Zn2TeSe in #115
functional: r²SCAN
heat of formation: -0.68 eV atom⁻¹

Hf2MnCo5B2 (hafnium manganese cobalt boride) in #127
functional: r²SCAN
heat of formation: -0.48 eV atom⁻¹